First-principles data

With DFT-r2SCAN, we obtain for a neutral gold-on-zinc antisite (AuZn) in orthorhombic ZnAu3Ba4 (Pmm2) (32-atom supercell) a density of electronic states g(E) within roughly 0.4 eV on either side of the Fermi level of 0.739 states/eV per atom.